DFT results

| crystal | space group | system | method | result |
|---|---|---|---|---|
| CaCdCl$_{4}$ | - | 2D slab | HSEsol | CBM depth below vacuum 3.4 eV |
| RbNiFeF6 | C2/c | - | PBE+U | average volume per atom 16 A^3/atom |